Calculated properties

According to PBE+D3(BJ), a sheet of PtSSe in P21/m (3 layers) has an average nearest-neighbor distance of 2.434 Å, a geometric thickness (center to center of the outermost atoms) of 12.36 Å and an average layer-to-layer distance of 4.866 Å.
At the PBEsol level, the (110) surface of WMoGeSi3 in P4mm (6.8 Å film) shows an average nearest-neighbor distance of 2.531 Å, a slab thickness between the outermost nuclei of 4.875 Å and a separation of the closest pair of atoms of 2.482 Å.
According to r2SCAN, orthorhombic cobalt monophosphide(100) surface (10.0 Å thick film) has an average nearest-neighbor distance of 2.172 Å, a slab thickness between the outermost nuclei of 9.320 Å and a separation of the closest pair of atoms of 2.132 Å.
At the PBE level, ordered Hf0.5Ti0.5O2(100) surface in Pmma (7.8 Å thick film) shows an average nearest-neighbor distance of 1.929 Å, a slab thickness between the outermost nuclei of 6.438 Å and a separation of the closest pair of atoms of 1.799 Å.